Simulation summary

Formula; Space group; Case; Functional; Remark; Result; experiment
BiTlSeTe; R3m, No. 160; (11-20)-oriented surface, slab thickness = 6.6 Å; r2SCAN meta-GGA; -; electron affinity (EA) 4.08 eV; -
HgCd2SeTe2; P3m1, No. 156; (11-20)-oriented surface, slab thickness = 6.8 Å; HSEsol; -; calculated Eg^dir 1.895 eV; -
titanium(IV) selenide (TiSe2); -; neutral Se vacancy defect (Vac_Se) in a sheet, supercell of 36 atoms, under titanium-rich conditions; DFT (PBE); doubtful; ΔEf -0.21 eV; -
Bi3SbSe2Te4; Pm, No. 6; -; GLLB-SC; -; me* 0.11 m₀; -
In2Sb2Te3Se3; -; sheet; HSE06 hybrid DFT; doubtful: it includes the strain energy of another functional's geometry; mixing energy relative to isostructural InSbTe3 and InSbSe3 sheets 17.50 meV atom⁻¹; -
Pd6Ge2Si; P-62m, No. 189; -; DFT (PBE); -; B0 161 GPa; -
CuFeSe2; P3m1; (11-20) surface, 5.9 Å film; DFT (PBE); -; work function Φ 5.31 eV; -
magnesium aluminium oxide (MgAl2O4); Imma, No. 74; -; HSE06@PBE; -; "calculated largest eigenvalue gap in the neighborhood of the Fermi level 6.587 eV; calculated gap between the highest occupied and lowest unoccupied levels 6.587 eV"; -
Na4B2O5; C2/c, No. 15; -; r2SCAN meta-GGA; doubtful: it includes the strain energy of another functional's geometry; ΔHf -2.25 eV/atom; -
Pd4SeS7; R3, No. 146; -; SevenNet-0 (machine-learned potential); -; Debye temperature ΘD from the average sound velocity 144.0 K; -
B1 lanthanum monoantimonide; -; (110)-oriented surface, slab thickness = 6.8 Å; DFT (PBE); -; work function Φ 3.50 eV; -
SnZnMgGeO6; R3, No. 146; -; PBE0@PBE; -; calculated energy gap 4.91 eV; -
Sc2SeTe2; -; 2D sheet; HSE03; -; calculated energy gap 1.12 eV; -
Ni2SbTe2; P6_3/mmc, No. 194; -; rev-vdW-DF2; -; mean density of states in a window of roughly ±0.2 eV centred on EF 0.513 states/eV per atom; -
2H-molybdenum(IV) telluride; -; 2D sheet, 3 layers thick; DFT (PBE); doubtful; reciprocal of the direction-averaged inverse hole effective mass 1.970 m₀; -
VS2; R-3m; sheet, 2 layers; r2SCAN meta-GGA; -; mean density of states in a window of roughly ±0.2 eV centred on EF 0.707 states/eV per atom; -
distrontium silicide (Sr2Si); Pnma, No. 62; (010)-oriented surface, slab thickness = 10.2 Å; SevenNet-l3i5 (machine-learned potential); -; specific surface energy 0.39 J m-2; -
TiZrSr2O6; I4/m, No. 87; (100)-oriented surface, slab thickness = 8.4 Å; DFT (PBE); -; calculated energy gap 3.01 eV; -
AgYF4; R-3m, No. 166; -; SevenNet-l3i5 (machine-learned potential); -; ΔHf -3.08 eV/atom; -
Pd2GeSi; Pmn21; In substituting for Ge, 12.5% In; rev-vdW-DF2; -; mean density of states in a window of roughly ±0.4 eV centred on EF 0.278 states/eV per atom; -
Co12MgLiP8; P-6m2, No. 187; -; PET-OMat-S (machine-learned potential); -; B0 194 GPa; -
InGa2PAs2; I-4m2, No. 119; (100)-oriented surface, slab thickness = 4.0 Å; PBE+D3(BJ); doubtful: it includes the strain energy of another functional's geometry; specific surface energy 0.70 J m-2; -
Bi8TeSe3; P3m1, No. 156; Sn incorporated on the Bi sublattice (Sn_Bi) (site 6 of 8), 1-in-32 replacement; PET-OMat-S (machine-learned potential); doubtful: it includes the strain energy of another functional's geometry; substitution energy E_sub 0.49 eV; -
Fe3Ni3Au2; P2/m; -; DFT-LDA; -; ΔHf 0.16 eV/atom; -
Si3Ge3N8; Pm; Sb substituting for Ge (site 1 of 3), 1 in 6; PBE+D3; -; largest local spin magnetic moment μ_spin 0.445 μB; -
Li4Al3GaO8; P1; -; SevenNet-l3i5 (machine-learned potential); -; "shear modulus (VRH average) 52.56 GPa; isotropic Young's modulus in the Voigt–Reuss–Hill (VRH) scheme 131.8 GPa; highest zone-center phonon frequency of the computed cell 777.2 cm-1; mixing enthalpy with respect to Pna21 LiGaO2 and Pna21 LiAlO2 2.481 meV atom⁻¹; Poisson's ratio (Voigt–Reuss–Hill average) 0.254; polycrystalline longitudinal sound velocity 7.301 km/s"; -
SnGeSi4; Imm2; (010) surface, 12.0 Å film, hydrogen-capped; DFT (PBEsol); -; calculated Eg^dir 0.380 eV; -
PtTiSe4; P-3m1, No. 164; S incorporated on the Se sublattice (S_Se) (next to 3 Ti), 1-in-16 replacement; PBE+D3(BJ); -; substitution energy E_sub -0.36 eV; -
SnGeO4; P2/c, No. 13; (001)-oriented surface, slab thickness = 10.1 Å; r2SCAN meta-GGA; doubtful: it includes the strain energy of another functional's geometry; specific surface energy 1.80 J m-2; -
Cd2Na5As3; I4/mmm, No. 139; neutral interstitial Na (Na_i), 30 atoms per supercell; r2SCAN meta-GGA; -; largest host-atom relaxation distance 0.184 Å; -
rutile-type zinc(II) fluoride; -; (110)-oriented surface, slab thickness = 10.2 Å; PBE+D3(BJ); -; calculated Eg^dir 3.151 eV; bulk ZnF2 (P42/mnm): band gap 7.0 eV
CuScS2; P3m1, No. 156; (11-20)-oriented surface, slab thickness = 9.4 Å; SevenNet-0+D3(BJ) (machine-learned potential); -; specific surface energy 1.03 J m-2; -